Simulation summary

[r²SCAN+rVV10] GaZn2CuTe4 [I-42m, tetragonal], neutral Zn vacancy, zinc-rich environment: formation enthalpy = 1.7 eV
[r²SCAN+rVV10] HgPrCsSe3 [Cmcm, orthorhombic], neutral Se vacancy, selenium-rich environment: formation enthalpy = 1.9 eV
[r2SCAN] rubidium lanthanum tungstate [C2/m, monoclinic], neutral W vacancy, tungsten-rich environment: formation enthalpy = 13.2 eV
[r²SCAN+rVV10] AgZn2O(BO3) [P1], neutral O vacancy, O-rich: formation enthalpy = 2.4 eV
[r²SCAN+rVV10] SnCdAg2SeS3 [Cm, monoclinic], neutral Se vacancy, selenium-rich environment: formation enthalpy = 1.6 eV
[r2SCAN] Ni6HfSi4 [P-6m2, hexagonal], neutral Ni vacancy, nickel-rich environment: formation enthalpy = 1.5 eV
[r2SCAN] Ag2CaS2 [P-3m1, trigonal], neutral S vacancy, sulfur-rich environment: formation enthalpy = 2.1 eV
[r2SCAN] Ga7Pd3 [Im-3m, cubic], neutral Pd vacancy, palladium-rich environment: formation enthalpy = 2.0 eV
[r²SCAN+rVV10] Pb2Se5 [P1, triclinic], neutral Pb vacancy, lead-rich environment: formation enthalpy = 1.7 eV
[r2SCAN] PdNiTe [Pnma, orthorhombic], neutral Ni vacancy, nickel-rich environment: formation enthalpy = -0.1 eV
[r2SCAN] calcium hexaaluminate [P63/mmc, hexagonal], neutral Al vacancy, aluminum-rich environment: formation enthalpy = 11.3 eV
[r2SCAN] Ti5PtBa6O18 [P3m1, trigonal], neutral O vacancy, oxygen-rich environment: formation enthalpy = 2.3 eV
[r2SCAN] Ti4N3 [C2/m, monoclinic], neutral N vacancy, nitrogen-rich environment: formation enthalpy = 3.9 eV
[r2SCAN] Al4PtTh [Cmcm, orthorhombic], neutral Al vacancy, aluminum-rich environment: formation enthalpy = 1.3 eV
[r²SCAN+rVV10] Sc2ZnS4 [Fd-3m, cubic], neutral S vacancy, sulfur-rich environment: formation enthalpy = 3.1 eV
[r2SCAN] AgCuS [Cmcm], neutral Cu vacancy, Cu-rich: formation enthalpy = -0.1 eV